* HfAl (Cmcm, #63), 0.2 atomic percent excess hafnium: r2SCAN + transition-state theory with r2SCAN vibrations (remark: this method missed its lab check on diffusion in compounds; a lower path may exist) Arrhenius activation energy at 300 °C of the net-transport (not tracer) diffusivity of Hf (along b) 3.80 eV, log10 of the net-transport (not tracer) diffusivity of Hf in cm²/s at 100 °C (along b) -55.0, log10 of the net-transport (not tracer) diffusivity of Hf in cm²/s at 300 °C (along b) -37.1, log10 of the net-transport (not tracer) diffusivity of Hf in cm²/s at 400 °C (along b) -32.2, prefactor of the net-transport (not tracer) diffusivity of Hf (along b) 0.0002 cm²/s, activation volume of the net-transport (not tracer) diffusivity of Hf (along b) 0.66 atomic volumes
* HfSi₂ (hafnium disilicide) (Cmcm, #63), 0.2 atomic percent excess silicon: r2SCAN + transition-state theory with r2SCAN vibrations (remark: this method missed its lab check on diffusion in compounds; a lower path may exist) Arrhenius activation energy at 300 °C of the net-transport (not tracer) diffusivity of Hf (along b) 6.36 eV, log10 of the net-transport (not tracer) diffusivity of Hf in cm²/s at 100 °C (along b) -85.4, log10 of the net-transport (not tracer) diffusivity of Hf in cm²/s at 300 °C (along b) -55.4, log10 of the net-transport (not tracer) diffusivity of Hf in cm²/s at 400 °C (along b) -47.1, prefactor of the net-transport (not tracer) diffusivity of Hf (along b) 3 cm²/s, activation volume of the net-transport (not tracer) diffusivity of Hf (along b) 1.03 atomic volumes